DFT results

rutile SnO2 in P42/mnm, N on O's site next to interstitial H, charge +1, spin 1/2, about Cs symmetry by hybrid DFT (HSE06) (remark: a lower, rearranged state exists) -> summed spin population Σρ(H) 0.00 electrons, summed spin population Σρ(N) 0.94 electrons, summed spin population Σρ(O) 0.08 electrons, summed spin population Σρ(Sn) -0.02 electrons